DFT results

r2SCAN+rVV10 predicts that Rb2AgCrCl6 in P-3m1 has a net magnetic moment μ of 0.00 μB/atom.

r2SCAN+U gives rhombohedral ZnCr2F12 in #148 (remark: the magnetic order is undecided) a net magnetic moment μ of 0.13 μB/atom.

PBE predicts that rhombohedral CeTa2B2N2 in #166 has a net magnetic moment μ of 0.00 μB/atom.

r2SCAN+rVV10 gives tetragonal NbSBr in #119 a net magnetic moment μ of 0.00 μB/atom.

r2SCAN+rVV10 gives CsCoFeF7 in P4/n a net magnetic moment μ of 0.00 μB/atom.

r2SCAN predicts that orthorhombic Y2Pt3Al in #71 has a net magnetic moment μ of 0.00 μB/atom.

r2SCAN gives triclinic MnRuF6 in #2 a net magnetic moment μ of 0.38 μB/atom.

PBEsol gives Ta2MoOs in Fm-3m a net magnetic moment μ of 0.00 μB/atom.

PBE predicts that monoclinic barium orthothiosilicate in #11 has a net magnetic moment μ of 0.00 μB/atom.

r2SCAN+U gives triclinic Na2Ni2TiO5 in #2 a net magnetic moment μ of 0.00 μB/atom.

r2SCAN gives orthorhombic NaRuO3 in #52 a net magnetic moment μ of 0.00 μB/atom.

r2SCAN+rVV10 predicts that monoclinic NpSe3 in #11 (remark: the magnetic order is undecided) has a net magnetic moment μ of 0.00 μB/atom.